Computed values

The reaction Hf(NO3)4 → Hf(NO3)3* + NO3* at a full inhibitor layer of acetic acid (bound by AcOH + OH* → C2H3O2* + H2O; 6.7 per nm²) on amorphous HfO2 with 6.7 OH per nm² (1.19 nm² cell) was studied in optB88-vdW//r2SCAN+rVV10 (remark: not checked against measurements; a surface atom is drawn up, over an unknown barrier; one patch of a glass that a learned potential made), where its final-state energy with products adsorbed, relative to reactants at infinite separation equals 0.31 eV. Within r2SCAN+rVV10, the reaction Mo(C6H6)* + H2 → Mo(H2)* + C6H6 on amorphous WO3 with 4.1 OH per nm² (a model of tungsten's native oxide), carrying the product of Mo(C6H6)2 → Mo(C6H6)* + C6H6 (surface cell area 1.46 nm²) (remark: not checked against measurements; one patch of a glass that a learned potential made; the precursor's own reaction is doubtful; the reference surface relaxed to a lower form) is found to have a ΔE_rxn (separated reactants → separated products) of 1.26 eV. Within r2SCAN+rVV10, the reaction [C2H3O2]* + Ru(chd)(CO)3 → [C2H3O2]Ru(chd)(CO)2* + CO (Ru(chd)(CO)3 = tricarbonyl(1,3-cyclohexadiene)ruthenium) at a full inhibitor layer of acetic acid (bound by AcOH → C2H3O2* + ½ H2; 6.7 per nm²) on bare Cu(111) (1.48 nm² cell) (remark: not checked against measurements) is found to have a final-state energy with products adsorbed, relative to reactants at infinite separation of 1.14 eV and a ΔE_rxn (separated reactants → separated products) of 1.15 eV. Within rev-vdW-DF2//r2SCAN+rVV10, the reaction C8H18O3P* + H2O → OctPO3H2 + OH* at a full inhibitor layer of octylphosphonic acid (bound by OctPO3H2 → PC8H18O3* + ½ H2; 5.7 per nm²) on clean Ru(0001) (surface cell area 1.57 nm²) (remark: r2SCAN+rVV10 missed its lab check on layers' densities and losses; other bonds change too; the gaseous product is hardly bound there) is found to have a final-state energy with products adsorbed, relative to reactants at infinite separation of 2.39 eV. Within r2SCAN+rVV10, the reaction O-H* + Ir(MeCp)(chd) → O-Ir(MeCp)(chd·H)* (Ir(MeCp)(chd) = (1,3-cyclohexadiene)(methylcyclopentadienyl)iridium) on amorphous SiO2 with 4.1 OH per nm² (1.45 nm² cell) (remark: not checked against measurements; one patch of a glass that a learned potential made; the slab has a lower form) is found to have a final-state energy with products adsorbed, relative to reactants at infinite separation of -1.03 eV. Within r2SCAN+rVV10, the reaction Ir(acac)3 → IrC5H7O2* + C5H7O2* + C5H7O2* (in which further bonds part too; Ir(acac)3 = tris(acetylacetonato)iridium) on clean (100) surface of TiN (surface cell area 1.78 nm²) (remark: not checked against measurements; other bonds change too) is found to have a ΔE_rxn (separated reactants → adsorbed products, surface annealed) of -5.56 eV. The reaction MoOF3* + H2 → MoHF3(OH)* on amorphous MoO3 with 4.1 OH per nm² (a model of molybdenum's native oxide), carrying the product of O-H* + MoOF4 → O-MoOF3* + HF (1.46 nm² cell) was studied in rev-vdW-DF2//r2SCAN+rVV10 (remark: not checked against measurements; one patch of a glass that a learned potential made; the precursor's own reaction is doubtful), where its final-state energy with products adsorbed, relative to reactants at infinite separation equals 1.05 eV. Within optB88-vdW//r2SCAN+rVV10, the reaction MoF6 → MoF5* + F* on hydroxylated wurtzite ZnO(0001) (5.6 bridging OH/nm²) (surface cell area 1.08 nm²) (remark: not checked against measurements; other bonds change too; the polar slab has an unscreened field) is found to have a final-state energy with products adsorbed, relative to reactants at infinite separation of -3.21 eV. The reaction SiH3Cl → SiH3* + Cl* (opening one of the surface's Si-Ge bonds) on Si₀.₅Ge₀.₅(100)-2×1 surface with one chlorine atom bonded to each end of every dimer (surface cell area 1.22 nm²) was studied in r2SCAN+rVV10 (remark: not checked against measurements; one random arrangement of the alloy), where its final-state energy with products adsorbed, relative to reactants at infinite separation equals 1.09 eV.